Computed values

C2H4N2S2 [No. 14] by PET-MAD-S 1.6+D3(BJ) (machine-learned potential) -> cell volume per atom 12.0 A^3/atom
ordered Hf0.5Ti0.5Cr2 [No. 51], -1.5% uniaxial strain along [100] by PET-OMat-S (machine-learned potential) -> cell volume per atom 14.1 A^3/atom
CdGeN2 [R-3m] by MACE-MPA-0 (machine-learned potential) -> cell volume per atom 16.7 A^3/atom
NiCr3P4 [No. 9] by DFT (PBEsol) -> cell volume per atom 11.8 A^3/atom
C3H6S [P21/c], at 3 GPa by HSE06+D3(BJ) -> cell volume per atom 8.3 A^3/atom
PbCsSb [No. 186] by DFT (PBEsol) -> cell volume per atom 42.0 A^3/atom
BaIrRhP2 [I-4m2] by PET-OMat-S (machine-learned potential) -> cell volume per atom 20.2 A^3/atom
YMg4La3 [No. 123] by WC -> cell volume per atom 29.1 A^3/atom
CdBaNaSb [No. 215] by DFT (PBEsol) -> cell volume per atom 31.6 A^3/atom
ordered ScBiTe0.5Se0.5 [No. 99], -1% biaxial strain in the (100) plane by r²SCAN+rVV10 -> cell volume per atom 25.6 A^3/atom
Sn5CdFe [No. 40] by DFT (PBEsol) -> cell volume per atom 23.3 A^3/atom
LaSm3N4 [Pm-3m], -2.4% uniaxial strain along [110] by PET-OMat-S (machine-learned potential) -> cell volume per atom 16.7 A^3/atom